| compound | case | functional | remark | stable charge across the gap of Si0.75Ge0.25 [e] |
|---|---|---|---|---|
| Si dangling bond (backed by two Si and one Ge) with N in place of the Si near the interface of HfO2/SiO2 on Si0.75Ge0.25(001) strained to Si | 0.5 Å into the Si₀.₇₅Ge₀.₂₅ from interface 1, its upper (001) face against SiO₂ | HSE06 | one site in one model; shallow levels aren't counted | 0.00 |